DFT results

Crystal	Space group	System	measured	Method	Remark	Result
BePo	P6<sub>3</sub>mc	-	-	HSE06	-	computed VBM–CBM gap 2.4 eV
Na<sub>2</sub>Mg<sub>2</sub>NiGa<sub>4</sub>Al<sub>18</sub>Ti<sub>2</sub>O<sub>41</sub>	C2/m	-	-	r²SCAN	-	shear elastic modulus 91 GPa; Young's modulus E 231 GPa
KMnAs<sub>4</sub>	C2	-	-	r²SCAN	-	heat of formation -0.2 eV atom⁻¹
BeSiAs2	Pmc21	interstitial H	-	r²SCAN, against HSE06's band edges	-	donor transition level below the conduction band minimum 0.62 eV; acceptor charge transition level referenced to the VBM 0.61 eV; depth of the defect's deepest level from the nearer band edge 0.61 eV; formation energy of H_i⁺ at the VBM 1.51 eV
ZrAu<sub>2</sub>	I4/mmm	-	-	r²SCAN	the magnetic order is undecided	largest local moment 0.22 Bohr magnetons; μ_0M_s 0.00 T; magnitude of the spin polarisation of the Fermi-level density of states 0.00 %; lowest energy among non-FM spin configurations, referenced to FM -1 meV per magnetic atom
Nb<sub>3</sub>B<sub>4</sub>(0 1 7) surface	Immm	-	Nb3B4 (Immm): work function = 3.88 eV (extrapolated to 0 K from linear high-temperature dependence)	r²SCAN	-	work function 4.1 eV
Ag3PSe4	Pmn21	-	-	r²SCAN	-	heat of formation -0.2 eV atom⁻¹
SrNi<sub>4</sub>B	Imma	-	-	r²SCAN	-	heat of formation -0.2 eV atom⁻¹
AlTe	C2/m	-	-	r²SCAN+rVV10	-	B<sub>0</sub> 22 GPa
MgAlSbTe	Pca2<sub>1</sub>	-	-	r²SCAN+rVV10	-	B<sub>0</sub> 46 GPa
Ho2YbN2	P-3m1	-	-	r²SCAN+D4	4f moments left out; the magnetic order is undecided	total magnetic moment per atom 0.0 μB per atom
MnU<sub>2</sub>O<sub>6</sub>	Immm	-	-	HSE06	-	computed min. direct gap 2.64 eV; theoretical density 9.41 g/cm3; signed distance to the hull of all other phases (positive above) 71 meV/atom
Ba<sub>2</sub>(BO<sub>3</sub>)Br	P-3m1	-	-	r²SCAN+rVV10	-	total magnetic moment per atom 0.0 μB per atom
ordered Sr<sub>0.5</sub>Ca<sub>0.5</sub>O	R-3m	-	-	DD-r²SCANH with spin-orbit coupling	-	DD-r2SCANH minimum direct gap minus fundamental gap 0.26 eV
CrMn<sub>4</sub>Si<sub>2</sub>	P4/nmm	-	-	r²SCAN	-	B<sub>0</sub> 128 GPa
Mn<sub>31</sub>ReN<sub>32</sub>	Pm-3m	-	-	r²SCAN	-	largest local moment 3.52 Bohr magnetons; μ_0M_s 0.04 T; magnitude of the spin polarisation of the Fermi-level density of states 1 %; lowest energy among non-FM spin configurations, referenced to FM -107 meV per magnetic atom
Mg<sub>4</sub>N<sub>2</sub>S	Pnma	-	-	HSE06	-	computed VBM–CBM gap 3.1 eV
NiInSb<sub>2</sub>(1 0 3) surface	I-42d	non-spin-polarized	-	r²SCAN+rVV10	-	surface energy σ 0.4 J/m2
NdOBr	P4/nmm	-	-	r²SCAN	4f moments left out	total magnetic moment per atom 0.0 μB per atom
TlAgF<sub>2</sub>(0 1 0) surface	Pnma	-	-	r²SCAN	perhaps lowered by a distortion	surface energy σ 0.2 J/m2
Ba<sub>2</sub>HfSiO<sub>6</sub>	Fm-3m	-	-	r²SCAN	-	cell volume per atom 12 Å^3/atom
Ir<sub>8</sub>Zn<sub>4</sub>GaSi<sub>3</sub>	P4/mmm	-	-	r²SCAN	-	cell volume per atom 13 Å^3/atom
TlBi<sub>2</sub>B<sub>5</sub>O<sub>12</sub>	Pnma	-	-	HSE06+D3	-	computed min. direct gap 3.51 eV; computed fundamental gap including spin–orbit effects 3.48 eV; theoretical density 6.08 g/cm3; signed distance to the hull of all other phases (positive above) 67 meV/atom
N<sub>3</sub>SO<sub>2</sub>F	Cc	-	-	r²SCAN+rVV10	-	heat of formation -0.5 eV atom⁻¹
NaBiCd<sub>4</sub>O<sub>4</sub>(BO<sub>3</sub>)<sub>2</sub>	Pnma	-	-	r²SCAN	no self-trapped carrier was found	electron self-trapping energy 0.00 eV
YHf<sub>2</sub>B<sub>6</sub>	P6/mmm	-	-	r²SCAN	-	shear elastic modulus 221 GPa; Young's modulus E 499 GPa
Hf<sub>3</sub>Ge	P4<sub>2</sub>/n	-	-	r²SCAN	-	shear elastic modulus 69 GPa; Young's modulus E 175 GPa
Zn<sub>16</sub>PdHf<sub>15</sub>O<sub>48</sub>	R3	-	-	HSE06	-	total magnetic moment per atom 0.0 μB per atom
PdO<sub>2</sub>	Pnma	-	PdO2 (rutile, P42/mnm): density = 7.44 g/cm³ (powder, pycnometric)	r²SCAN+rVV10	-	theoretical density 6.96 g/cm3; signed distance to the hull of all other phases (positive above) 26 meV/atom; cohesive energy 3.86 eV atom⁻¹
Li2ZnSiSe4	I-42m	-	-	r²SCAN+rVV10	-	computed VBM–CBM gap 2.3 eV
CaFe<sub>3</sub>Ni<sub>2</sub>	P6/mmm	-	-	r²SCAN	-	heat of formation 0.1 eV atom⁻¹
Li2TiTeO6	Pnn2	-	-	r²SCAN	-	theoretical density 4.54 g/cm3; signed distance to the hull of all other phases (positive above) -15 meV/atom